Calculated properties

Task: estimate the DFT-PBEsol result for InGa₃AlSb₅ in R3m (-1% isotropic strain within the (0001) plane).
Answer: V/N 29.4 Å3/atom

Q: What does vdW-DF2 give for VPtAl2 in P4/mmm (remark: without LO-TO splitting)?
A: The maximum zone-center phonon frequency (no LO-TO splitting) is 327 1/cm.